Simulation summary

According to r2SCAN + spin-orbit coupling, Nb$_{4}$Ir$_{5}$Sb$_{5}$ (niobium iridium antimonide) (I$\bar{4}$) has a spin splitting ΔE$_{VB}$ of 9 meV, a valence-band spin-splitting constant of 0.18 eV Å, a CB spin splitting of 8 meV and a conduction band spin splitting parameter α$_{c}$ of 0.15 eV Å. At the r2SCAN + spin-orbit coupling level, FrRbVS$_{3}$ (francium rubidium vanadium sulfide) (C2/m) shows a spin splitting ΔE$_{VB}$ of 0.00 meV, a valence-band spin-splitting constant of 0.00 eV Å, a CB spin splitting of 0.00 meV and a conduction band spin splitting parameter α$_{c}$ of 0.00 eV Å. At the r2SCAN + spin-orbit coupling level, Sr3TeS2 (P-3m1) shows a spin splitting ΔE$_{VB}$ of 0.00 meV, a valence-band spin-splitting constant of 0.00 eV Å, a CB spin splitting of 0.00 meV and a conduction band spin splitting parameter α$_{c}$ of 0.00 eV Å. At the r2SCAN + spin-orbit coupling level, Tl$_{2}$YP$_{2}$S$_{7}$ (C2/c) shows a spin splitting ΔE$_{VB}$ of 0.00 meV, a valence-band spin-splitting constant of 0.00 eV Å, a CB spin splitting of 0.00 meV and a conduction band spin splitting parameter α$_{c}$ of 0.00 eV Å. According to r2SCAN + spin-orbit coupling, Sc2GeO5 (C2/c) has a spin splitting ΔE$_{VB}$ of 0.00 meV, a valence-band spin-splitting constant of 0.00 eV Å, a CB spin splitting of 0.00 meV and a conduction band spin splitting parameter α$_{c}$ of 0.00 eV Å. At the r2SCAN + spin-orbit coupling level, BiCdO$_{2}$F (P2$_{1}$/m) shows a spin splitting ΔE$_{VB}$ of 0.00 meV, a valence-band spin-splitting constant of 0.00 eV Å, a CB spin splitting of 0.00 meV and a conduction band spin splitting parameter α$_{c}$ of 0.00 eV Å. At the r2SCAN + spin-orbit coupling level, Na₂CeCu₂S₄ (C2/m) shows a spin splitting ΔE$_{VB}$ of 0.00 meV, a valence-band spin-splitting constant of 0.00 eV Å, a CB spin splitting of 0.00 meV and a conduction band spin splitting parameter α$_{c}$ of 0.00 eV Å. At the r2SCAN + spin-orbit coupling level, Rb$_{2}$NaIrCl$_{6}$ (rubidium sodium iridium chloride) (P$\bar{3}$m1) shows a spin splitting ΔE$_{VB}$ of 0.00 meV, a valence-band spin-splitting constant of 0.00 eV Å, a CB spin splitting of 0.00 meV and a conduction band spin splitting parameter α$_{c}$ of 0.00 eV Å. According to r2SCAN + spin-orbit coupling, Rb$_{2}$HgZr$_{3}$O$_{8}$ (rubidium mercury zirconium oxide) (R3m) has a spin splitting ΔE$_{VB}$ of 0.00 meV, a CB spin splitting of 0.00 meV and a conduction band spin splitting parameter α$_{c}$ of 0.05 eV Å. According to r2SCAN + spin-orbit coupling, PbTaF7 (P21/m) has a spin splitting ΔE$_{VB}$ of 0.00 meV, a valence-band spin-splitting constant of 0.00 eV Å, a CB spin splitting of 0.00 meV and a conduction band spin splitting parameter α$_{c}$ of 0.00 eV Å. At the r2SCAN + spin-orbit coupling level, orthorhombic BiTaO$_{4}$ shows a spin splitting ΔE$_{VB}$ of 0.00 meV, a valence-band spin-splitting constant of 0.00 eV Å, a CB spin splitting of 0.00 meV and a conduction band spin splitting parameter α$_{c}$ of 0.00 eV Å. According to r2SCAN + spin-orbit coupling, Rb$_{2}$TeS (Pnma) has a spin splitting ΔE$_{VB}$ of 0.00 meV, a valence-band spin-splitting constant of 0.00 eV Å, a CB spin splitting of 0.00 meV and a conduction band spin splitting parameter α$_{c}$ of 0.00 eV Å. According to r2SCAN + spin-orbit coupling, KAc$_{2}$Cl$_{7}$ (potassium actinium chloride) (R$\bar{3}$m) has a spin splitting ΔE$_{VB}$ of 0.00 meV, a valence-band spin-splitting constant of 0.00 eV Å, a CB spin splitting of 0.00 meV and a conduction band spin splitting parameter α$_{c}$ of 0.00 eV Å. At the r2SCAN + spin-orbit coupling level, Na5AuSb2 (R-3m) shows a spin splitting ΔE$_{VB}$ of 0.00 meV, a valence-band spin-splitting constant of 0.00 eV Å, a CB spin splitting of 0.00 meV and a conduction band spin splitting parameter α$_{c}$ of 0.00 eV Å. According to r2SCAN + spin-orbit coupling, C$_{13}$H$_{16}$N$_{4}$O$_{4}$S (P$\bar{1}$) has a spin splitting ΔE$_{VB}$ of 0.00 meV, a valence-band spin-splitting constant of 0.00 eV Å, a CB spin splitting of 0.00 meV and a conduction band spin splitting parameter α$_{c}$ of 0.00 eV Å. According to r2SCAN + spin-orbit coupling, Mg(NH3)2I2 (C2/m) has a spin splitting ΔE$_{VB}$ of 0.00 meV, a valence-band spin-splitting constant of 0.00 eV Å, a CB spin splitting of 0.00 meV and a conduction band spin splitting parameter α$_{c}$ of 0.00 eV Å.